Calculations on the reaction SiH3CH3(g) → SiH3* + CH3* (dissociative adsorption; the two halves go to the two atoms of one dimer) at whichever two nearby dimer atoms give the lowest path (bare Si and bare Si) on clean Si(001)-(2×1) (lateral cell area of 2.36 nm²) with r2SCAN+rVV10 yield a Si-Si bond length of the newly formed bond in the product of 2.34 angstrom and a C–Si distance for the bond formed in the reaction, in the product of 1.88 angstrom.